First-principles data

1. cleavage of Rh(CH2CHCH2)(CH2CHCH)* into Rh(CH2CHCH2)* and CH2CHCH* on MnP-type RhSi(011) terminated by Si (axis convention b < a < c): RPBE//rev-vdW-DF2 (remark: the saddle has no imaginary mode on a rigid slab; the barrier may be too low, as DFT didn't follow the whole path) activation energy from the adsorbed reactant 0.19 eV
2. the reaction MoOBr3* → MoOBr2* + Br* on Mo(111): r2SCAN+rVV10//rev-vdW-DF2 (remark: the same calculation in rev-vdW-DF2 missed its lab check) activation energy from the adsorbed reactant 0.02 eV
3. RuO_ads → Ru_ads + O_ads on the (10-15) surface of ruthenium: r2SCAN+rVV10//rev-vdW-DF2 (remark: the same calculation in rev-vdW-DF2 missed its lab check) activation energy from the adsorbed reactant 0.87 eV
4. Me-amd loss from adsorbed Al(Me-amd)Cl2, giving AlCl2* + Me-amd*, on Al/Co-terminated CoAl(110), Me-amd: N,N'-dimethylacetamidinate: RPBE//rev-vdW-DF2 (remark: the top lies below the separated reactants or products) activation energy from the adsorbed reactant -0.02 eV, apparent activation energy relative to the gas-phase reactant 0.00 eV
5. the reaction cyclo[CH2CH2CH2CH2CH2CH2CH2CH]* → cyclo[CH2CH2CH2CH2CH2CH2CHCH]* + H* on Ir(111): rev-vdW-DF2 (remark: this method missed its lab check) activation energy from the adsorbed reactant 0.39 eV
6. Ti(NH3)F* → Ti(NH2)F* + H* on N/Ti-terminated TiN(100): RPBE//rev-vdW-DF2 activation energy from the adsorbed reactant 0.58 eV
7. reaction Rh(MeCp)(chd)* → Rh(MeCp)* + chd* on Rh(111), chd: 1,3-cyclohexadiene: r2SCAN+rVV10//rev-vdW-DF2 (remark: the same calculation in rev-vdW-DF2 missed its lab check; the energy of spin polarization is rev-vdW-DF2's; the saddle is mainly another motion than the bond's breaking; the slab's lower magnetic state isn't used) activation energy from the adsorbed reactant 1.06 eV, apparent activation energy relative to the gas-phase reactant -0.67 eV
8. the reaction Al(CH3CH(CH2)CH3)2(Me-amd)* → Al(CH3CH(CH2)CH3)2* + Me-amd* on Al/Ni-terminated NiAl(110), Me-amd: N,N'-dimethylacetamidinate: optB88-vdW//rev-vdW-DF2 (remark: the same calculation in rev-vdW-DF2 missed its lab check) activation energy from the adsorbed reactant 0.24 eV, apparent activation energy relative to the gas-phase reactant -1.41 eV